PBE gives InScSi2O7 (C2/m) a volume of 12.1 Å³/atom.
PBE gives ReWO6 (P4/mmm) (-3.6% biaxial strain in the (001) plane) a calculated band gap of 0.00 eV.
PBE predicts that SnO2 (C2/c) has a formation energy of -1.38 eV/atom. As measured, SnO2 (tetragonal, P42/mnm) has a formation enthalpy of -580.7 kJ/mol (298 K).
PET-OMAD-S (machine-learned potential) predicts that ordered AlP0.5As0.5 (Cm) has a volume of 21.6 Å³/atom.
r2SCAN gives Nb3Co3SnGeSi2 (Pm) a lattice constant a of 6.153 Å, a lattice constant b of 3.596 Å, a lattice constant c of 6.993 Å, a density of 7.547 g/cm³, a mean distance to the nearest neighbour of 2.382 Å and a β of the conventional cell of 91.16 °.
PBEsol predicts that cubic Li3Bi (Fm-3m) (+2.4% biaxial strain in the (001) plane, other dimensions held) (remark: doubtful) has a hole mass (harmonic mean over directions) of 0.219 m_e.
PBEsol predicts that ordered AlAs0.5Sb0.5 (C222) (-1.5% uniaxial strain along [100]) has a volume of 25.8 Å³/atom.
LDA gives ordered Cd0.5Hg0.5Te (P3m1) an elastic constant C44 of 11.93 GPa, a Poisson's ratio (Hill average) of 0.357, a longitudinal speed of sound in a polycrystal of 3.038 km/s, a transverse speed of sound in a polycrystal of 1.433 km/s and an elastic Debye temperature of 148.6 K.
r2SCAN predicts that In3P2As (Imm2) has an energy relative to the Pmm2 order of -1.242 meV/atom.
PET-MAD-S 1.6 (machine-learned potential) gives Al3CuRu4Nb2 (Amm2) (+1.6% biaxial strain in the (010) plane) a volume of 14.6 Å³/atom.
PBE gives TiMoC (P3m1) a density of states within about 0.2 eV of the Fermi level of 0.632 states/eV per atom, a mean Fermi velocity of 1.996 10⁵ m/s, a Drude plasma energy (mean over directions) of 2.133 eV, a Drude plasma energy (in the basal plane) of 2.106 eV, a Drude plasma energy (along c) of 2.187 eV and a resistivity times mean free path, ρλ (mean over directions) of 20.74 10⁻¹⁶ Ω m².
PET-OMat-S (machine-learned potential) gives TaW2HfSi4 (Pm) a shear modulus (Hill average) of 95.23 GPa, a Young's modulus (Hill average) of 245.9 GPa, a Poisson's ratio (Hill average) of 0.291, a longitudinal speed of sound in a polycrystal of 5.324 km/s, a transverse speed of sound in a polycrystal of 2.890 km/s and an elastic Debye temperature of 386.8 K.
PBE gives Pd6GeSi2 (P-6) a volume of 14.9 Å³/atom.
MACE-MPA-0 (machine-learned potential) predicts that VWC2 (Pmm2) (+3% biaxial strain in the (001) plane, other dimensions held) has an energy relative to the unstrained cell of 48.87 meV/atom and a mean in-plane stress, positive in tension of 24.71 GPa.
PBEsol predicts that MoN (P6_3mc) has a density of states within about 0.2 eV of the Fermi level of 0.633 states/eV per atom, a shear modulus (Hill average) of 58.35 GPa, a Young's modulus (Hill average) of 163.7 GPa, an elastic constant C11 of 320.2 GPa, an elastic constant C12 of 201.9 GPa and an elastic constant C13 of 253.8 GPa.
Stillinger-Weber (force field) predicts that ordered Hg0.75Zn0.25Te (P-4m2) (+2.4% biaxial strain in the (001) plane, other dimensions held) has a lowest optical phonon at the zone centre (negative if imaginary) of 37.14 cm⁻¹.